1. Ba3Cr2S6 [R-3c], N substituting for S, 1 in 24: r2SCAN+rVV10 (remark: not the ground state) total magnetization of the cell 23 μB, maximum local spin moment 3.462 μB
2. Cr3NbTi2N6 [P3m1, no. 156]: PBEsol+DMFT maximum PM-phase persistent d-shell moment 2.694 μB, max. instantaneous d moment 2.961 μB
3. Al2SbBi [I-42d], (110) surface, 4.4 Å film: DFT-HSE06 calculated Eg 1.82 eV
4. NaGaSi(11-20) [P6_3/mmc, no. 194], t_film = 4.1 Å: DFT-HSE06 calculated Eg 1.10 eV
5. TiNb7(1 0 0) [I4/mmm, no. 139], t_film = 4.6 Å: HSEsol calculated Eg 0.00 eV; vs experimental value: bulk Nb0.875Ti0.125 (alloy, Im-3m): band gap 0 eV (a metal, no gap)
6. Fe2NiGa [P4/mmm], neutral Ga-on-Fe antisite, 32-atom cell: DFT-PBEsol density of states within about 0.4 eV of the Fermi energy 0.747 states/eV per atom, near-EF spin polarization -43.82 %, total magnetization of the cell 35 μB, maximum local spin moment 2.365 μB
7. NbVI6 [P-31m], neutral Cu interstitial, 24-atom cell: rVV10 (remark: doubtful: the moment doesn't fit the electron count, so bands are partly filled on this k-mesh) density of states within about 0.4 eV of the Fermi energy 0.718 states/eV per atom, near-EF spin polarization -5.99 %, total magnetization of the cell 4.678 μB, maximum local spin moment 2.351 μB
8. Ca2Ir2GaAl [C2/c], Au substituting for Ir, 1 in 8: DFT-r2SCAN cell parameter a 8.380 Å, unit-cell parameter b 13.98 Å, lattice constant c 5.938 Å, average distance from the impurity site to the 4 nearest atoms 2.674 Å, lattice volume change on a per-atom basis 1.490 %
9. KNaPdS2 [Cmc2_1, no. 36]: DFT-PBEsol calculated smallest direct gap 1.557 eV
10. MnCo2Al [Fm-3m, no. 225]: DFT-r2SCAN cell parameter a 5.661 Å; vs experimental value: a = 5.749 Å (Heusler)
11. Bi3InSe6 [Cmc2_1, no. 36]: DFT-r2SCAN cell parameter a 11.57 Å, unit-cell parameter b 14.39 Å, lattice constant c 6.984 Å
12. CsLi2BiBr6 [R-3, no. 148], Pd-for-Li substitution, on 1 of 6 sublattice sites: DFT-HSE06 (remark: doubtful: it includes the strain energy of another functional's geometry) ΔE_sub 3.06 eV
13. Ni2AlGe3 [C2221]: HSEsol+SOC density of states within about 0.4 eV of the Fermi energy 0.205 states/eV per atom
14. NdAlH6 [R-3m], (11-20) surface, 15.7 Å film: PBEsol+SOC (remark: doubtful) magnetization M 0.37 μ_B/atom
15. MnPtSe4 [P2/m, no. 10]: DFT-HSE06 magnetization M 0.51 μ_B/atom
16. NaRhS2(11-20) [P-3m1, no. 164], t_film = 9.0 Å: rSCAN (remark: doubtful: it includes the strain energy of another functional's geometry) specific surface energy 1.11 J m⁻²
17. chalcopyrite CuAlS2, Ni-for-Al substitution, on 1 of 8 sublattice sites: DFT-PBEsol (remark: doubtful) ΔE_sub 2.45 eV
18. Ge3Te4 [R-3m, no. 166], Pb-for-Ge substitution (site 1 of 2), on 1 of 12 sublattice sites: rev-vdW-DF2 (remark: doubtful: it includes the strain energy of another functional's geometry) ΔE_sub -0.05 eV
19. Fe2Si8As3P5 [P1, no. 1]: DFT-PBEsol hole effective mass mh* harmonically averaged over directions 2.006 mₑ, mixing energy relative to FeSi4P4 and FeSi4As4 in the P1 structure 9.193 meV atom⁻¹
20. NbPd2Al3 [P4/mmm], (101) surface, 5.6 Å film: DFT-HSE06 E_vac − EF 4.45 eV
21. ZrPd4Al3(10-10) [R-3m, no. 166], t_film = 3.8 Å: DFT-r2SCAN E_vac − EF 3.85 eV
22. Si7CGe6 [R3, no. 146], Al-for-Si substitution (site 2 of 3), on 1 of 14 sublattice sites: rVV10 (remark: doubtful: it includes the strain energy of another functional's geometry) ΔE_sub -0.05 eV
23. NiSi [Pmmn, no. 59], Mo-for-Ni substitution, on 1 of 16 sublattice sites: DFT-HSE06 (remark: doubtful: it includes the strain energy of another functional's geometry) ΔE_sub 0.98 eV
24. CrPd9Ag2 [P4/mmm, no. 123], Cd-for-Pd substitution (site 1 of 4), on 1 of 18 sublattice sites: DFT-PBEsol (remark: not the ground state; doubtful) total magnetization of the cell 5.919 μB